Calculated properties

* aqueous cleavage of the Si-Si bond of Si(NH2)3-SiH3 (a cluster model of silicon-rich nitride) by HF, 3 further explicit waters, etchant at 1 mol/L, associative path: LC-ωPBE-D3(BJ)/SMD//B3LYP-D4 (remark: this method missed its lab check; the change with temperature is unreliable; probably overstates the barrier, as another protonated group would leave first) lg(k/s⁻¹) per bond from Eyring theory at 80 °C and c(etchant) = 1 mol/L 3.7
* capture of a free electron by vapor-phase GaH(PH₃) with dissociation to GaH⁻ + PH₃: CCSD(T)//ωB97X-D3(BJ) (remark: not checked against measurements) thermochemical threshold Eth(0 K) 0.07 eV
* amorphous Si₃N₄, surface groups: 4.3 NH₂/nm² + 4.3 NH/nm², reaction [C5HF6O2]* + HfCp(NMe2)3 → NMe2* + [C5HF6O2]Hf(C5H5)(NMe2)2 (HfCp(NMe2)3 = (cyclopentadienyl)tris(dimethylamido)hafnium) at a full inhibitor layer of hexafluoroacetylacetone (enol) (bound by Hhfac + NH2* → C5HO2F6* + NH3; 1.7 per nm²), less one molecule per cell,, 1.16 nm² cell, gas at 10 Pa: transition-state theory on optB88-vdW//r2SCAN+rVV10 (remark: not checked against measurements; a higher saddle may lie on the way; from a constrained structure, not a true saddle; its edge-sharing tetrahedra may be unusually reactive; one patch of a glass that a learned potential made; other bonds change too; the slab has a lower form; with estimated vibrations) base-10 logarithm of the per-site net rate in s⁻¹ at 150 °C, assuming no competing reactions -18.3, base-10 logarithm of the per-site net rate in s⁻¹ at 250 °C, assuming no competing reactions -15.2, base-10 logarithm of the per-site net rate in s⁻¹ at 350 °C, assuming no competing reactions -13.4
* Hf1 O4 Zr1 (P2₁), B_Zr center, an ordered alloy: DD-RSH-CAM nearest-neighbour B–O distance, charge state +3 1.44 angstrom, off-centre displacement of the B atom at charge +3 0.92 angstrom, nearest-neighbour B–O distance, charge state 0 1.36 angstrom, off-centre displacement of the B atom at charge 0 1.28 angstrom, nearest-neighbour B–O distance, charge state -1 1.37 angstrom, off-centre displacement of the B atom at charge -1 1.28 angstrom
* Ru adatom on the CsCl-type RuSi(211) surface with mixed Ru/Si termination, ideal cut: DFT-PBEsol (remark: the same calculation in r2SCAN missed its lab check on pure metals' adatoms; its lowest form is Ru on Si's site plus Si adatom; a lower path may exist; uses lower magnetic states in which it wasn't relaxed; this ideal face wouldn't be stable in equilibrium) Em⊥, migration barrier perpendicular to the [011̄] direction 1.93 eV, activation energy for diffusion perpendicular to [011̄] (formation + migration), stoichiometric crystal at 300 °C 3.88 eV, ΔE_mig (⊥ [011̄], relative to lowest metastable state on path) 1.69 eV
* reaction TiCpCl3* → TiCpCl2* + Cl* on Si-terminated TiSi(210) (axes b < c < a): r2SCAN+rVV10//rev-vdW-DF2 (remark: the same calculation in rev-vdW-DF2 missed its lab check) reaction barrier measured from the adsorbed reactant 0.12 eV, transition-state energy relative to the gas-phase reactant -1.96 eV
* solid-phase HgBr₂, molecular crystal, space group Cmc21, 2 formula units per primitive cell: rev-vdW-DF2 (remark: this method missed its lab check on differences between like compounds) zero-point contribution to ΔH_sub -0.9 kJ/mol
* gaseous SiMe(NHMe), name: methyl(methylamido)silicon: ωB97X-D3(BJ) Si Hirshfeld charge 0.18 e, Hirshfeld fragment charge of the CH3 ligand -0.13 e, Hirshfeld charge on the methylamido ligand -0.06 e
* Ni1 Si1 (Pnma), free-standing 0.77 nm thick (100) film, 12 atomic layers, both faces Si-terminated and cut 0.87 Å above the next Ni layer, with 5.4 H atoms/nm² adsorbed in an ordered layer on the top face: DFT (r2SCAN) (remark: this method missed its lab check on elements' work functions) average work function of the top and bottom surfaces 4.97 eV
* polar o-HfO₂ with 12.5% of the cations replaced by Al and 3.12% of the O sites left vacant as compensation, stress-free, one quasi-random Hf28Al4O62 cell, single domain, axis 1 the long one and 3 along the polarization as counted from fluorite: r2SCAN+rVV10 (remark: not checked against measurements; a more distorted form of the stress-free polar phase is lower) elastic stiffness C44 85 GPa, elastic stiffness C55 48 GPa, elastic stiffness C66 100 GPa
* hydrogenated amorphous silicon nitride (SiN:H) with 20% H (modelled as Si44N62H26), reaction Si-N + CH3OH → Si-OCH3 + H-N of one molecule with one Si-N bond, at one 1.76 Å bond picked as typical, with the attacked Si bonded to 4 N, and the leaving N to 1 H and 2 Si at angles of 103° and 121° to the bond: r2SCAN+rVV10 (remark: barely checked against measurements; the glass is a bond-switching model; other bonds change too; probably about 0.2 eV too low, to judge by coupled cluster on molecules; includes the molecule's move from another atom, where it may react more easily; the attacked bond doesn't fully break) transition-state energy above the molecule's lowest state beside the bond 1.74 eV
* ZrB2 (P6/mmm), AlB2-type structure, in shear on (11-20) along [0001], other stresses relaxed: DFT (r2SCAN) (remark: past the first instability in r2SCAN) volumetric strain at a shear strain of 24.5% 5.9 %, volumetric strain at a shear strain of 28% 7.6 %, volumetric strain at a shear strain of 31.5% 9.6 %, volumetric strain at a shear strain of 35% 11.6 %
* the gas-phase dissociative electron attachment e⁻ + NbBr5 → NbBr4⁻ + Br: PBE0-D3(BJ)//ωB97X-D3(BJ) (remark: not checked against measurements) thermochemical threshold Eth(0 K) -0.54 eV
* loss of Cl⁻ from InCl(PH₃) on gas-phase electron attachment to leave neutral In(PH₃): r2SCAN-D4//ωB97X-D3(BJ) (remark: not checked against measurements) thermochemical threshold Eth(0 K) 0.87 eV
* step-and-terrace 4H-SiC(0001) surface, H-covered, with a step height of one bilayer, reaction Al(CH3)3(g) + H* → Al(CH3)2* + CH4(g) (exchange with a surface group; the two bonds swap partners) at a surface C atom at a step's edge, 2.62 nm² cell: r2SCAN+rVV10 change in activation energy on including ZPE, with the adsorbed state as the initial state -0.08 eV, ZPE correction to the apparent activation barrier, measured from the separated reactants -0.04 eV, zero-point correction to E_ads before reaction 0.05 eV, zero-point energy correction to the reaction energy from the separated reactants to the separated products 0.03 eV
* CrO₂Cl₂/α-cristobalite SiO₂(101), single-silanol density 4.9 nm⁻², coverage 0.61 per nm², intact: r2SCAN+rVV10 closest H···O hydrogen-bonding contact, surface O-H as donor 2.10 angstrom, largest Cr-O bond length change upon adsorption 0.010 angstrom, largest Cr-Cl bond length change upon adsorption -0.006 angstrom
* XeF₂ adsorbate on a clean TiN(100) substrate, coverage 0.86 per nm², reacted: split into Xe (on Ti) and 2 × F (on Ti), 2 Xe-F bonds opened: r2SCAN+rVV10 nonlocal vdW term of the adsorption energy -0.25 eV
* wurtzite GaN (P6₃mc), Pt_Ga center, neutral, 3 unpaired electrons, 1e20 defects/cm³, averaged over directions: HSE06 (partly with r2SCAN force constants) + T-matrix and Boltzmann transport (remark: the same calculation in r2SCAN missed its lab check; leaves out scattering by the defect's spin or reorientation) lattice thermal conductivity κL at room temperature for a boundary mean free path of 20 nm 17.1 W m⁻¹ K⁻¹, lattice thermal conductivity κL at room temperature for a boundary mean free path of 100 nm 36.4 W m⁻¹ K⁻¹, lattice thermal conductivity κL at room temperature for a boundary mean free path of 1000 nm 59.9 W m⁻¹ K⁻¹
* layered hexagonal (held flat) GaN with Ca on 25% of the cation sites and Si on 25% of the cation sites, stress-free, one quasi-random Ga24Ca12Si12N48 cell: r2SCAN+rVV10 crystal volume per cation-sublattice site 24.17 Å³, ratio of the c to the a lattice parameter 1.426
* F⁻ coordination to aqueous [SiF₄(H₂O)₂] forming [SiF₅(H₂O)]⁻ with loss of H₂O: r2SCAN-D4/SMD//B3LYP-D4 with no outer waters (remark: the same calculation in ωB97M-V/SMD missed its lab check; the method's mean absolute error on like measurements is 8.8 log units) log10 of the stability constant at 25 °C 22.5
* isolated neutral Se–Ba diatomic system, lowest electronic state found, spin-unrestricted: scalar-relativistic r2SCAN difference between the numbers of majority- and minority-spin electrons at 1.3 Å 2, difference between the numbers of majority- and minority-spin electrons at 1.4 Å 2, difference between the numbers of majority- and minority-spin electrons at 1.5 Å 0.00, difference between the numbers of majority- and minority-spin electrons at 1.8 Å 0.00, difference between the numbers of majority- and minority-spin electrons at 2 Å 0.00, difference between the numbers of majority- and minority-spin electrons at 2.2 Å 0.00
* gas-phase ion-pair formation e⁻ + TaF5(SMe2) → TaF4(SMe2)⁺ + F⁻ + e⁻: PBE0-D3(BJ)//ωB97X-D3(BJ) (remark: not checked against measurements) thermochemical threshold Eth(0 K) 9.16 eV
* InGaZnO₄ in the amorphous phase, O atom (of a hydroxyl; neighbours Ga at 1.92 Å (which has 4 O), Zn at 2.16 Å (5 O); H at 0.975 Å; 0.97 Å from the defect) at interstitial H (charge +1; as a hydroxyl; nearest metals Ga at 2.3 Å, Zn at 2.4 Å, Zn at 2.6 Å, In at 2.8 Å and In at 2.8 Å): r2SCAN with half a core hole (remark: such values missed their lab check; a learned potential made the glass; includes a lasting rearrangement of the glass) O K-edge absorption onset shift relative to the same atom without the defect 1.87 eV, ΔE_centroid (O K-edge XAS, relative to the same atom without the defect) 1.63 eV
* gaseous Ir(C5Me5)(C2H4), name: (ethylene)(pentamethylcyclopentadienyl)iridium: ωB97X-D3(BJ) E_ZPE 7.548 eV
* sphalerite-structure GaN:Er (16.7 at.% of cations), stress-free, one quasi-random Ga40Er8N48 cell: HSE06 on r2SCAN+rVV10 geometries (remark: not checked against measurements; 4f levels left out) valence band offset relative to the wurtzite phase (anion-aligned) -0.07 eV, conduction band edge position relative to the wurtzite conduction band edge, aligned at the anions -0.14 eV
* SiMe3(NHSiMe3) adsorbed on bare W(110), coverage 0.88 per nm², intact: r2SCAN+rVV10 (remark: at best metastable, as a reacted form is lower in r2SCAN+rVV10) surface deformation energy 0.19 eV, adsorbate distortion energy 0.56 eV, interaction energy between the distorted adsorbate and distorted surface -1.76 eV, nonlocal vdW term of the adsorption energy -0.88 eV
* single Pt adatom on a free-standing pristine 1T-PtSe₂ monolayer: r2SCAN+rVV10 (remark: not checked against measurements) activation energy for penetration of the sheet from the site where it lands 1.65 eV
* process MoO₂F₂(g) + e⁻ → MoOF₂(g) + O⁺(g) + 2e⁻: CCSD(T)//ωB97X-D3(BJ) (remark: not checked against measurements; a large triples correction) thermochemical threshold Eth(0 K) 19.93 eV
* the gas-phase ion-pair formation e⁻ + isoprene → CH2CHC(CH2)2⁺ (rearranged) + H⁻ + e⁻, parent molecule: 2-methyl-1,3-butadiene: CCSD(T)//ωB97X-D3(BJ) (remark: not checked against measurements) thermochemical threshold Eth(0 K) 11.22 eV
* bilayer HfS₂ in the antiparallel AbC CbA configuration, at +2% biaxial strain, sites lettered from the bottom, anions in capitals: r2SCAN+rVV10 (remark: not checked against measurements) energy referenced to the AbC AcB stacking order 63.10 meV per unit cell, interlayer distance between facing atomic planes 3.616 angstrom
* the reaction SiH2N(C(CH3)(NCH3))(CH3)* → SiHN(C(CH3)(NCH3))(CH3)* + H* on Cu(111): RPBE//rev-vdW-DF2 reaction barrier measured from the adsorbed reactant 0.57 eV
* SiHF adsorbed on the Rh (111) facet: rev-vdW-DF2 (remark: this method missed its lab check) formation energy (gas-phase references: HF, SiH₄, H₂) -2.73 eV